Simulation summary

Calculations on SiI4 on clean Cu(111) (coverage 1.14 per nm², reacted: split into SiI (on Cu) and 3 × I (on Cu), 3 I-Si bonds opened) with vdW-DF2 yield a shortest bond from adsorbate Si to surface Cu of 2.31 Å.